First-principles data

We ran DFT-PBEsol on the band of the O-H stretch of hydrogen-bonded OH bonded to two Al (one mode per cell) at the reacting site after the step O-H* + O-HfCl3* → (O)2HfCl2* + HCl (earlier: HfCl4 binds at O-H and loses Cl as HCl) on hydroxylated α-Al2O3(0001) with a bridging OH density of 15.3 nm⁻² (supercell cross-section 1.4 nm²) (remark: not checked against measurements; the product may have lower forms) and found that its surface-normal component of the infrared intensity per cell is 0.3 km/mol.